Crystal  Symmetry  Method  Result
C4H5ON2Br  P-1  r²SCAN+rVV10  45 component of the elastic stiffness tensor in Voigt notation -0.3 GPa; 46 component of the elastic stiffness tensor in Voigt notation 2.2 GPa; 56 component of the elastic stiffness tensor in Voigt notation -2.0 GPa
Nb2NiIr5  Amm2  r2SCAN meta-GGA  44 component of the elastic stiffness tensor in Voigt notation 168 GPa; 55 component of the elastic stiffness tensor in Voigt notation 135 GPa; 66 component of the elastic stiffness tensor in Voigt notation 145 GPa
LaY3Sb4  Cmmm  r²SCAN+rVV10  11 component of the elastic stiffness tensor in Voigt notation 111 GPa; 12 component of the elastic stiffness tensor in Voigt notation 18.0 GPa; 13 component of the elastic stiffness tensor in Voigt notation 60.0 GPa; 22 component of the elastic stiffness tensor in Voigt notation 154 GPa; 23 component of the elastic stiffness tensor in Voigt notation 17.9 GPa; 33 component of the elastic stiffness tensor in Voigt notation 111 GPa
Na2Zn2O3  P21/c  r2SCAN meta-GGA  46 component of the elastic stiffness tensor in Voigt notation 6.0 GPa
ZrTaCr  Imma  r2SCAN meta-GGA  11 component of the elastic stiffness tensor in Voigt notation 182 GPa; 12 component of the elastic stiffness tensor in Voigt notation 85.0 GPa; 13 component of the elastic stiffness tensor in Voigt notation 90.2 GPa; 22 component of the elastic stiffness tensor in Voigt notation 214 GPa; 23 component of the elastic stiffness tensor in Voigt notation 109 GPa; 33 component of the elastic stiffness tensor in Voigt notation 150 GPa
CaAg4In  F-43m  r2SCAN meta-GGA  11 component of the elastic stiffness tensor in Voigt notation 102 GPa; 12 component of the elastic stiffness tensor in Voigt notation 62.4 GPa; 44 component of the elastic stiffness tensor in Voigt notation 33.6 GPa
Sc3Mg2Co  Cmmm  r2SCAN meta-GGA  44 component of the elastic stiffness tensor in Voigt notation 25.7 GPa; 55 component of the elastic stiffness tensor in Voigt notation 23.5 GPa; 66 component of the elastic stiffness tensor in Voigt notation 26.1 GPa
Sm2As4O9  P-1  r2SCAN meta-GGA  11 component of the elastic stiffness tensor in Voigt notation 129 GPa; 12 component of the elastic stiffness tensor in Voigt notation 32.7 GPa; 13 component of the elastic stiffness tensor in Voigt notation 10.4 GPa; 22 component of the elastic stiffness tensor in Voigt notation 117 GPa; 23 component of the elastic stiffness tensor in Voigt notation 14.2 GPa; 33 component of the elastic stiffness tensor in Voigt notation 50.8 GPa
Ca2AgSi3  Fmmm  r2SCAN meta-GGA  11 component of the elastic stiffness tensor in Voigt notation 188 GPa; 12 component of the elastic stiffness tensor in Voigt notation 22.1 GPa; 13 component of the elastic stiffness tensor in Voigt notation 50.2 GPa; 22 component of the elastic stiffness tensor in Voigt notation 92.5 GPa; 23 component of the elastic stiffness tensor in Voigt notation 21.5 GPa; 33 component of the elastic stiffness tensor in Voigt notation 190 GPa
Sr3AsP2  P-62m  r²SCAN+rVV10  11 component of the elastic stiffness tensor in Voigt notation 84.3 GPa; 12 component of the elastic stiffness tensor in Voigt notation 34.3 GPa; 13 component of the elastic stiffness tensor in Voigt notation 26.6 GPa; 33 component of the elastic stiffness tensor in Voigt notation 84.6 GPa; 44 component of the elastic stiffness tensor in Voigt notation 29.9 GPa
Ni4AlGe3  Cm  r2SCAN meta-GGA  46 component of the elastic stiffness tensor in Voigt notation -9.2 GPa
Mg7Rh3  C2/m  r2SCAN meta-GGA  11 component of the elastic stiffness tensor in Voigt notation 126 GPa; 12 component of the elastic stiffness tensor in Voigt notation 63.3 GPa; 13 component of the elastic stiffness tensor in Voigt notation 43.4 GPa; 22 component of the elastic stiffness tensor in Voigt notation 132 GPa; 23 component of the elastic stiffness tensor in Voigt notation 38.2 GPa; 33 component of the elastic stiffness tensor in Voigt notation 129 GPa
Ca2CoReO6  P21/c  r²SCAN+U  44 component of the elastic stiffness tensor in Voigt notation 81.8 GPa; 55 component of the elastic stiffness tensor in Voigt notation 70.3 GPa; 66 component of the elastic stiffness tensor in Voigt notation 49.4 GPa; 15 component of the elastic stiffness tensor in Voigt notation 6.4 GPa; 25 component of the elastic stiffness tensor in Voigt notation -3.9 GPa; 35 component of the elastic stiffness tensor in Voigt notation 5.8 GPa
BaMgIn  P4/nmm  r2SCAN meta-GGA  11 component of the elastic stiffness tensor in Voigt notation 55.7 GPa; 12 component of the elastic stiffness tensor in Voigt notation 11.3 GPa; 13 component of the elastic stiffness tensor in Voigt notation 17.9 GPa; 33 component of the elastic stiffness tensor in Voigt notation 38.4 GPa; 44 component of the elastic stiffness tensor in Voigt notation 14.4 GPa; 66 component of the elastic stiffness tensor in Voigt notation 20.8 GPa
AuSiTe  Pnma  r²SCAN+rVV10  11 component of the elastic stiffness tensor in Voigt notation 61.6 GPa; 12 component of the elastic stiffness tensor in Voigt notation 16.3 GPa; 13 component of the elastic stiffness tensor in Voigt notation 24.1 GPa; 22 component of the elastic stiffness tensor in Voigt notation 76.4 GPa; 23 component of the elastic stiffness tensor in Voigt notation 29.2 GPa; 33 component of the elastic stiffness tensor in Voigt notation 63.3 GPa
Ba2FeV2O9  P21/m  r²SCAN+U  11 component of the elastic stiffness tensor in Voigt notation 61.9 GPa; 12 component of the elastic stiffness tensor in Voigt notation 50.3 GPa; 13 component of the elastic stiffness tensor in Voigt notation 23.5 GPa; 22 component of the elastic stiffness tensor in Voigt notation 118 GPa; 23 component of the elastic stiffness tensor in Voigt notation 48.8 GPa; 33 component of the elastic stiffness tensor in Voigt notation 125 GPa
Lu2Ti2O7  C2/m  r2SCAN meta-GGA  46 component of the elastic stiffness tensor in Voigt notation 15.8 GPa
LaSb3O9  Cmcm  r2SCAN meta-GGA  44 component of the elastic stiffness tensor in Voigt notation 86.4 GPa; 55 component of the elastic stiffness tensor in Voigt notation 18.9 GPa; 66 component of the elastic stiffness tensor in Voigt notation 47.8 GPa
SrIrAl4  Pmma  r2SCAN meta-GGA  11 component of the elastic stiffness tensor in Voigt notation 131 GPa; 12 component of the elastic stiffness tensor in Voigt notation 68.3 GPa; 13 component of the elastic stiffness tensor in Voigt notation 31.4 GPa; 22 component of the elastic stiffness tensor in Voigt notation 154 GPa; 23 component of the elastic stiffness tensor in Voigt notation 41.1 GPa; 33 component of the elastic stiffness tensor in Voigt notation 94.8 GPa
Ba2ScPt4Ga3  P-4m2  r2SCAN meta-GGA  11 component of the elastic stiffness tensor in Voigt notation 117 GPa; 12 component of the elastic stiffness tensor in Voigt notation 56.1 GPa; 13 component of the elastic stiffness tensor in Voigt notation 74.3 GPa; 33 component of the elastic stiffness tensor in Voigt notation 107 GPa; 44 component of the elastic stiffness tensor in Voigt notation 32.2 GPa; 66 component of the elastic stiffness tensor in Voigt notation 5.7 GPa
MnCrO4  Cmcm  r²SCAN+U  44 component of the elastic stiffness tensor in Voigt notation 41.3 GPa; 55 component of the elastic stiffness tensor in Voigt notation 44.5 GPa; 66 component of the elastic stiffness tensor in Voigt notation 34.8 GPa
YPt3Zn2  P6_3/mmc  r2SCAN meta-GGA  11 component of the elastic stiffness tensor in Voigt notation 229 GPa; 12 component of the elastic stiffness tensor in Voigt notation 148 GPa; 13 component of the elastic stiffness tensor in Voigt notation 104 GPa; 33 component of the elastic stiffness tensor in Voigt notation 188 GPa; 44 component of the elastic stiffness tensor in Voigt notation 44.8 GPa
LaNiPdGa  R3m  r2SCAN meta-GGA  11 component of the elastic stiffness tensor in Voigt notation 151 GPa; 12 component of the elastic stiffness tensor in Voigt notation 70.4 GPa; 13 component of the elastic stiffness tensor in Voigt notation 66.5 GPa; 33 component of the elastic stiffness tensor in Voigt notation 115 GPa; 44 component of the elastic stiffness tensor in Voigt notation 20.2 GPa; 14 component of the elastic stiffness tensor in Voigt notation -3.9 GPa
CaRu2O6  Pnma  r2SCAN meta-GGA  11 component of the elastic stiffness tensor in Voigt notation 274 GPa; 12 component of the elastic stiffness tensor in Voigt notation 47.8 GPa; 13 component of the elastic stiffness tensor in Voigt notation 127 GPa; 22 component of the elastic stiffness tensor in Voigt notation 372 GPa; 23 component of the elastic stiffness tensor in Voigt notation 68.7 GPa; 33 component of the elastic stiffness tensor in Voigt notation 231 GPa
beta-PtI2  -  r²SCAN+rVV10  46 component of the elastic stiffness tensor in Voigt notation 4.6 GPa
Sc2MnFeSi2C  Cm  r2SCAN meta-GGA  46 component of the elastic stiffness tensor in Voigt notation 1.1 GPa
Sc2ZrGa2  P4/mbm  r2SCAN meta-GGA  11 component of the elastic stiffness tensor in Voigt notation 171 GPa; 12 component of the elastic stiffness tensor in Voigt notation 50.7 GPa; 13 component of the elastic stiffness tensor in Voigt notation 66.9 GPa; 33 component of the elastic stiffness tensor in Voigt notation 105 GPa; 44 component of the elastic stiffness tensor in Voigt notation 69.7 GPa; 66 component of the elastic stiffness tensor in Voigt notation 61.5 GPa
KSmHP3O10  P-1  r2SCAN meta-GGA  11 component of the elastic stiffness tensor in Voigt notation 118 GPa; 12 component of the elastic stiffness tensor in Voigt notation 26.3 GPa; 13 component of the elastic stiffness tensor in Voigt notation 25.4 GPa; 22 component of the elastic stiffness tensor in Voigt notation 65.3 GPa; 23 component of the elastic stiffness tensor in Voigt notation 23.2 GPa; 33 component of the elastic stiffness tensor in Voigt notation 76.6 GPa
YbSn  P4/mmm  r2SCAN meta-GGA  11 component of the elastic stiffness tensor in Voigt notation 83.4 GPa; 12 component of the elastic stiffness tensor in Voigt notation 26.6 GPa; 13 component of the elastic stiffness tensor in Voigt notation 36.3 GPa; 33 component of the elastic stiffness tensor in Voigt notation 101 GPa; 44 component of the elastic stiffness tensor in Voigt notation 33.7 GPa; 66 component of the elastic stiffness tensor in Voigt notation 26.1 GPa
C32H32N2  P-1  r²SCAN+rVV10  44 component of the elastic stiffness tensor in Voigt notation 7.8 GPa; 55 component of the elastic stiffness tensor in Voigt notation 6.9 GPa; 66 component of the elastic stiffness tensor in Voigt notation 5.0 GPa; 14 component of the elastic stiffness tensor in Voigt notation 1.5 GPa; 15 component of the elastic stiffness tensor in Voigt notation 0.1 GPa; 16 component of the elastic stiffness tensor in Voigt notation 0.2 GPa
Ca2RuZn2  Immm  r2SCAN meta-GGA  11 component of the elastic stiffness tensor in Voigt notation 86.2 GPa; 12 component of the elastic stiffness tensor in Voigt notation 65.8 GPa; 13 component of the elastic stiffness tensor in Voigt notation 13.5 GPa; 22 component of the elastic stiffness tensor in Voigt notation 60.9 GPa; 23 component of the elastic stiffness tensor in Voigt notation 29.4 GPa; 33 component of the elastic stiffness tensor in Voigt notation 89.2 GPa
ScHf2N2  Immm  r2SCAN meta-GGA  44 component of the elastic stiffness tensor in Voigt notation 109 GPa; 55 component of the elastic stiffness tensor in Voigt notation 69.2 GPa; 66 component of the elastic stiffness tensor in Voigt notation 140 GPa